formula  method  trap depth of the first electron [eV]  U value of the defect [eV]  binding energy (BE) [eV]
threefold oxygen vacancy next to the dopant in Mg-doped HfO2 at Δμ(O) = −2 eV  VASP (PBEsol, Makov-Payne)  0.669  0.572  1.79